Q: What does r2SCAN give for Sc incorporated on the Si sublattice in titanium disilicide (TiSi₂) (Fddd, #70) (Δμi ≤ 0 and vacancy E_f ≥ 0 as the only bounds on the rich limits, no limits from other compounds) (remark: not checked against measurements)?
A: The solution energy of Sc under Ti-rich conditions, relative to bulk Sc is 0.32 eV and the solution energy of Sc under Si-rich conditions, relative to bulk Sc is 1.11 eV.

Task: estimate the optB86b-vdW on r2SCAN geometries result for Sn incorporated on the Ti sublattice in Ti₂AlN (titanium aluminum nitride) (P6₃/mmc, #194) (remark: not checked against measurements).
Answer: dissolution energy of Sn with elemental bulk Sn and Ti as reference states 3.92 eV

Task: estimate the r2SCAN result for the V_Ni–N complex in nickel disilicide (NiSi₂) (Fm3̄m, #225) (N neighboring 3 Si, incl. Ni vacancy formation, μ_N from N₂(g), μ_Ni from pure Ni) (remark: not checked against measurements).
Answer: solution energy without ZPE correction 2.82 eV and ZPE-corrected solution energy 2.85 eV

Task: estimate the optB86b-vdW on r2SCAN geometries result for Au on O's site in IrO2 (P42/mnm) (remark: not checked against measurements).
Answer: heat of solution of gold (references: bulk Au, O₂) 7.11 eV